| Compound | Symmetry | Functional | Remark | Result |
|---|---|---|---|---|
| Ag2GaAlS4 | I-4 | an optimally tuned hybrid (PBE-based, with a spin-orbit correction) | - | computed band gap indirectness (E_dir − Eg) from the optimally tuned hybrid 0.00 eV |
| orthorhombic indium monosulfide | Pnnm | an optimally tuned hybrid (PBE-based, with a spin-orbit correction) | - | computed band gap indirectness (E_dir − Eg) from the optimally tuned hybrid 0.59 eV |
| wurtz-stannite Li2CdGeO4 | - | an optimally tuned hybrid (PBE-based, with a spin-orbit correction) | - | computed band gap indirectness (E_dir − Eg) from the optimally tuned hybrid 0.14 eV |
| CaGeSe2 | Pm | an optimally tuned hybrid (PBE-based, with a spin-orbit correction) | - | computed band gap indirectness (E_dir − Eg) from the optimally tuned hybrid 0.00 eV |
| CuCd2AlTe4 | I-42m | an optimally tuned hybrid (PBE-based, with a spin-orbit correction) | - | computed band gap indirectness (E_dir − Eg) from the optimally tuned hybrid 0.00 eV |
| ordered CuGa0.5Al0.5Te2 | I-4 | an optimally tuned hybrid (PBE-based, with a spin-orbit correction) | - | computed band gap indirectness (E_dir − Eg) from the optimally tuned hybrid 0.15 eV |
| RbLuZnSe3 | Cmcm | an optimally tuned hybrid (PBE-based, with a spin-orbit correction) | - | computed band gap indirectness (E_dir − Eg) from the optimally tuned hybrid 0.08 eV |
| CuAu-ordered Ga0.5Al0.5As | - | an optimally tuned hybrid (PBE-based, with a spin-orbit correction) | - | computed band gap indirectness (E_dir − Eg) from the optimally tuned hybrid 0.10 eV |
| GeSeS | P21/c | an optimally tuned hybrid (PBE-based, with a spin-orbit correction) | - | computed band gap indirectness (E_dir − Eg) from the optimally tuned hybrid 0.36 eV |
| NdGaTe2 | P21/m | an optimally tuned hybrid (PBE-based) | 4f levels left out | computed band gap indirectness (E_dir − Eg) from the optimally tuned hybrid 0.07 eV; short-range HFX fraction αSR (tuned) 23.0 %; position variance ⟨r²⟩ − ⟨r⟩² of the tuning Wannier function 7.44 Å² |
| sulvanite-type copper tantalum telluride | - | an optimally tuned hybrid (PBE-based, with a spin-orbit correction) | - | computed band gap indirectness (E_dir − Eg) from the optimally tuned hybrid 0.66 eV |
| Zn5Al2S8 | I-4m2 | an optimally tuned hybrid (PBE-based, with a spin-orbit correction) | - | computed band gap indirectness (E_dir − Eg) from the optimally tuned hybrid 0.00 eV |
| ordered Cd0.75Zn0.25Te | I-42m | an optimally tuned hybrid (PBE-based, with a spin-orbit correction) | - | computed band gap indirectness (E_dir − Eg) from the optimally tuned hybrid 0.00 eV |
| K3GeTe3 | C2/c | an optimally tuned hybrid (PBE-based, with a spin-orbit correction) | - | computed band gap indirectness (E_dir − Eg) from the optimally tuned hybrid 0.01 eV |
| SbO(AsO4) | P212121 | an optimally tuned hybrid (PBE-based, with a spin-orbit correction) | - | computed band gap indirectness (E_dir − Eg) from the optimally tuned hybrid 0.02 eV |
| Bi2WO6 | C2/m | an optimally tuned hybrid (PBE-based, with a spin-orbit correction) | - | computed band gap indirectness (E_dir − Eg) from the optimally tuned hybrid 0.29 eV |
| ZnSnC8O8N12H20Cl4 | P-1 | an optimally tuned hybrid (PBE-based, with a spin-orbit correction) | - | computed band gap indirectness (E_dir − Eg) from the optimally tuned hybrid 0.01 eV |
| chalcopyrite zinc tin phosphide | I-42d | an optimally tuned hybrid (PBE-based, with a spin-orbit correction) | - | computed band gap indirectness (E_dir − Eg) from the optimally tuned hybrid 0.00 eV |
| alpha-PbO2-type tin dioxide | Pbcn | an optimally tuned hybrid (PBE-based, with a spin-orbit correction) | - | computed band gap indirectness (E_dir − Eg) from the optimally tuned hybrid 0.00 eV |
| Pb2Pa2O7 | P1 | an optimally tuned hybrid (PBE-based, with a spin-orbit correction) | - | computed band gap indirectness (E_dir − Eg) from the optimally tuned hybrid 0.05 eV |
| CaZrSi2O7 | C2 | an optimally tuned hybrid (PBE-based, with a spin-orbit correction) | - | computed band gap indirectness (E_dir − Eg) from the optimally tuned hybrid 0.00 eV |
| alpha-strontium phosphate | - | an optimally tuned hybrid (PBE-based, with a spin-orbit correction) | - | computed band gap indirectness (E_dir − Eg) from the optimally tuned hybrid 0.17 eV |
| ordered Mg0.25Zn0.75O | Cm | an optimally tuned hybrid (PBE-based, with a spin-orbit correction) | - | computed band gap indirectness (E_dir − Eg) from the optimally tuned hybrid 0.00 eV |
| monoclinic silver(II) oxide | - | an optimally tuned hybrid (PBE-based, with a spin-orbit correction) | - | computed band gap indirectness (E_dir − Eg) from the optimally tuned hybrid 0.25 eV |